DFT results

HISS run on MoRh (P4/mmm) (remark: without LO-TO splitting) finished: highest optical phonon frequency at Γ = 207 1/cm
rVV10 run on 1T-HfSe2, at 1 GPa (remark: without LO-TO splitting) finished: highest optical phonon frequency at Γ = 209 1/cm
r²SCAN+D3(BJ) run on WZrS2Se2 (P3m1), on the lattice of WVS2Se2 (remark: without LO-TO splitting) finished: highest optical phonon frequency at Γ = 421 1/cm
MACE-MPA-0 (machine-learned potential) run on Ag3P (Pmmn) (remark: without LO-TO splitting) finished: highest optical phonon frequency at Γ = 177 1/cm
SevenNet-l3i5 (machine-learned potential) run on AuAgIn4 (P4/mmm) (remark: without LO-TO splitting) finished: highest optical phonon frequency at Γ = 119 1/cm
PBEsol run on PdIn (Pm-3m), +1.5% uniaxial strain along [111] (remark: without LO-TO splitting) finished: highest optical phonon frequency at Γ = 149 1/cm
PBEsol run on Sr4PbTe5 (I4/m) (remark: without LO-TO splitting) finished: highest optical phonon frequency at Γ = 130 1/cm
r2SCAN run on Sr2Ca2Bi2S (I4/mmm) (remark: without LO-TO splitting) finished: highest optical phonon frequency at Γ = 392 1/cm
r2SCAN run on alpha-GeTe (R3m), +1% uniaxial strain along [1-100] (remark: without LO-TO splitting) finished: highest optical phonon frequency at Γ = 155 1/cm [measured: unstrained GeTe (rhombohedral, R3m): highest zone-centre phonon 140 cm⁻¹ (A1 mode, Raman)]
PET-OMAD-S (machine-learned potential) run on Cd3PBr2Cl (Pm) (remark: without LO-TO splitting) finished: highest optical phonon frequency at Γ = 354 1/cm
HSE12s run on NbTiGe (I4/mmm) (remark: without LO-TO splitting) finished: highest optical phonon frequency at Γ = 408 1/cm
PBEsol run on LuTiNO2 (I212121), on the lattice of LaTiNO2 (remark: without LO-TO splitting) finished: highest optical phonon frequency at Γ = 776 1/cm
AM05 run on D03 Cu3Al (remark: without LO-TO splitting) finished: highest optical phonon frequency at Γ = 301 1/cm
MACE-MPA-0 (machine-learned potential) run on Mg2Hg2Se3Te (R3m) (remark: without LO-TO splitting) finished: highest optical phonon frequency at Γ = 287 1/cm
PBEsol run on Sn3GeSi (R3m), +1.8% shear strain between [1-100] and [0001] (remark: without LO-TO splitting) finished: highest optical phonon frequency at Γ = 353 1/cm
PBEsol run on BeZn3S4 (P-43m), +1.6% uniaxial strain along [001], other dimensions held (remark: without LO-TO splitting) finished: highest optical phonon frequency at Γ = 494 1/cm